{"formula": "LaTlS2", "sg": "R-3m", "case": "temperature: 300, mass of: La, mass: 88.9", "xc": "Boltzmann equation in r2SCAN+rVV10, with La's mass set to 88.9", "mean lattice thermal conductivity at 300 K by the Boltzmann equation in r2SCAN, with one element's mass changed [W/(m K)]": 2.05, "lattice thermal conductivity in its best direction at 300 K by the Boltzmann equation in r2SCAN, with one element's mass changed [W/(m K)]": 2.38, "lattice thermal conductivity in its worst direction at 300 K by the Boltzmann equation in r2SCAN, with one element's mass changed [W/(m K)]": 1.37, "ratio of the best direction's lattice thermal conductivity to the worst's at 300 K by the Boltzmann equation in r2SCAN, with one element's mass changed": 1.74, "mean lattice thermal conductivity with one isotope of each element at 300 K by the Boltzmann equation in r2SCAN, with one element's mass changed [W/(m K)]": 2.05, "mean width of the phonons, as a share of their frequency, at 300 K by the Boltzmann equation in r2SCAN, with one element's mass changed [%]": 3.20}
{"formula": "Al3InTe4", "sg": "Cm", "xc": "HSEsol", "theoretical band gap [eV]": 1.5}
{"formula": "SiSeS", "sg": "C2/m", "xc": "r2SCAN+rVV10", "formation energy [eV/atom]": -0.6}
{"formula": "Sn3GeO8", "sg": "Immm", "xc": "r2SCAN, quasi-harmonic to first order", "thermal expansion along c at 300 K by r2SCAN [10⁻⁶/K]": 5.2}
{"formula": "Cu7Al", "sg": "Fm-3m", "xc": "DFT-r2SCAN", "volume [Å³/atom]": 12}
{"formula": "Mn3O6H", "sg": "Cm", "xc": "DFT-r2SCAN", "largest atomic moment [μB]": 3.11, "magnetisation [T]": 0.51, "lead of parallel spins over the best other order [meV per magnetic atom]": -25}
{"formula": "CaGeF6", "sg": "R-3", "xc": "DFT-HSE06", "theoretical least direct gap [eV]": 9.01, "theoretical band gap with spin-orbit coupling [eV]": 8.95}
{"formula": "Al4NiSr", "sg": "Pmma", "xc": "DFT-r2SCAN", "net magnetic moment [μB/atom]": 0.0}
{"formula": "(100) BeZnO2 surface", "sg": "Pna21", "xc": "DFT-r2SCAN", "ionization energy [eV]": 6.4}
{"formula": "FeLaCaSbO6", "sg": "P1", "xc": "r2SCAN+U, with HSE06's ε∞", "static dielectric constant": 18}
{"formula": "Hf3Zr2Si4", "sg": "P21/c", "xc": "DFT-r2SCAN", "net magnetic moment [μB/atom]": 0.0}
{"formula": "fresnoite-type V3Tl2O8", "xc": "r2SCAN+U, with HSE06's ε∞", "highest vibration at Γ, with the longitudinal shift [cm⁻¹]": 1046, "largest principal refractive index": 1.99}
{"formula": "ZrHf3O8", "sg": "P2", "xc": "crystal optics for second-harmonic generation (r2SCAN's bands, shifted to HSE06's gap)", "shortest phase-matched harmonic [nm]": 360, "birefringence at 1064 nm": 0.070, "walk-off of the best phase-matched direction at 1064 nm [degrees]": 1.6}
{"formula": "Al3CuAs2Te2", "sg": "P-4m2", "xc": "DFT-HSE06", "complexity factor of the electrons in HSE06": 3.5, "electron mass in HSE06, in the lightest direction [mₑ]": 0.28, "least vertical distance from the electrons' band to the next, near its edge, in HSE06 [eV]": 0.29, "assured complexity factor of the electrons in HSE06": 3.5, "assured density-of-states mass of the electrons in HSE06 [mₑ]": 0.96, "least vertical distance from the electrons' band to the next, near its edge, in HSE06, up to 5 eV [eV]": 0.29}
{"formula": "A-type Pr2O3", "sg": "P-3m1", "xc": "the Bethe-Salpeter equation (on r2SCAN's bands, from G0W0's gap)", "remark": "4f levels left out", "theoretical photon energy of the first bright exciton (counted from G0W0's gap) [eV]": 5.64}
{"formula": "TiV6Mo5", "sg": "Cmmm", "xc": "r2SCAN+rVV10", "volume [Å³/atom]": 14}
{"formula": "TiYB4", "sg": "Cmmm", "xc": "DFT-r2SCAN", "volume [Å³/atom]": 11}
{"formula": "Tl2Te3O7", "sg": "P-1", "xc": "DD-r2SCANH with spin-orbit coupling", "excess of the least direct gap over the band gap by DD-r2SCANH [eV]": 0.11}
{"formula": "As6O6S2", "sg": "P-1", "xc": "r2SCAN, intrinsic part, bands filled at 300 K", "spin Hall conductivity in r2SCAN with the spin along its own flow [ħ/e S/cm]": 0, "spin Hall conductivity in r2SCAN [ħ/e S/cm]": 1}
{"formula": "YO", "sg": "R-3m", "xc": "DFT-r2SCAN", "phonon-limited resistivity at 300 K along the best direction in r2SCAN, with any correction for spin-orbit coupling [μΩ cm]": 28.41}
{"formula": "YCu2ScTe4", "sg": "P2/m", "xc": "DFT-HSE06", "net magnetic moment [μB/atom]": 0.0}
{"formula": "Zn3MgSc2", "sg": "P4/mmm", "case": "spin-orbit: if heavy", "xc": "DFT-r2SCAN", "logarithmic mean energy of the phonons that couple in r2SCAN, with any correction for spin-orbit coupling [meV]": 13.9, "product of λ and the phonons' mean square energy in r2SCAN, with any correction for spin-orbit coupling [meV²]": 106}
{"formula": "ScTeO3F", "sg": "Pnna", "xc": "DFT-r2SCAN", "formation energy [eV/atom]": -2.6}
{"formula": "KZn2BO3F2", "sg": "R32", "xc": "HSE06, on the structure from r2SCAN", "electronic permittivity in HSE06": 2.46}